Simulation summary

Task: estimate the r2SCAN+rVV10 result for a shorted MIM capacitor with a wurtzite GaN(0001) dielectric and Cu(111) electrodes (8 cation planes thick, fcc Cu strained to fit the film, abrupt single-domain model, at the interface that the polarization points toward) (remark: not checked against measurements).
Answer: areal density of contacts between gallium in the film and copper in the electrode 31.0 per nm², minimum distance between Ga in the film and Cu in the electrode 2.45 Å and mean contact distance d(Ga_film–Cu_electrode) 2.68 Å